| formula | symmetry | case | method | remark | result |
|---|---|---|---|---|---|
| diamond (carbon) | - | magnesium–vacancy pair (Mg_C–v_C), defect charge +1, spin quantum number 3/2, local symmetry approx. C2h | DD-PBE0 on HSE06 geometries | a state with opposed spins is lower; the ground state is unsure | total spin population on the C atoms 2.84 electrons; total spin population on the Mg atoms 0.15 electrons |
| β-Si3N4 | P63/m | C on N's site next to Si on N's site, charge -1, spin 1/2, on the N site with 3 Si at a mean 1.73 Å and the N site with 3 Si at a mean 1.73 Å, about C1 symmetry | DD-PBE0 on HSE06 geometries | this charge is never the stable one | total spin population on the C atoms 0.08 electrons; total spin population on the N atoms 0.27 electrons; total spin population on the Si atoms 0.64 electrons |
| 4H-silicon carbide | - | titanium incorporated on the silicon sublattice next to nitrogen at an interstitial site (Ti_Si–N_i), 4H polytype, quasi-cubic silicon site, +2 charge state, spin-1/2, approximately Cs symmetry | hybrid DFT (HSE06) | - | total spin population on the C atoms 0.32 electrons; total spin population on the N atoms 0.52 electrons; total spin population on the Si atoms 0.16 electrons; total spin population on the Ti atoms -0.01 electrons |
| zinc-blende indium(III) phosphide | F-43m, #216 | carbon incorporated on the phosphorus sublattice next to antisite phosphorus on the indium sublattice (C_P–P_In), charge state 0, total spin 1/2, point group approx. Cs | DD-PBE0 on HSE06 geometries | - | total spin population on the C atoms 0.05 electrons; total spin population on the In atoms 0.20 electrons; total spin population on the P atoms 0.74 electrons |